First-principles data

Formula & Space group & System & Functional & Result \\
\hline
Ca₂In₆Mg & - & slab cut parallel to the (101̄0) plane, thickness t ≈ 11 Å (ordered-cell indices), Tl substitution at the outermost In sites & GGA-PBEsol & mean distance to the nearest neighbour 3.022 Å; height between the outermost atoms 9.816 Å; distance from a replaced site to the nearest atom of the rest of the film 2.963 Å \\
AuCu2Zn & I-4m2 & (100) surface, 7.5 Å film & r²SCAN & mean distance to the nearest neighbour 2.609 Å; distance between the film's outermost nuclei 5.650 Å; shortest distance between two atoms 2.580 Å \\
monoclinic Al₄As₄GaP(010) & Cm, #8 & film thickness 6.0 Å & HSE06 & mean distance to the nearest neighbour 2.404 Å; distance between the film's outermost nuclei 4.468 Å; shortest distance between two atoms 2.323 Å \\
tetragonal Cu₄YZn₂(101) & I4/mmm, #139 & film thickness 7.8 Å & r²SCAN & mean distance to the nearest neighbour 2.488 Å; distance between the film's outermost nuclei 6.052 Å; shortest distance between two atoms 2.375 Å \\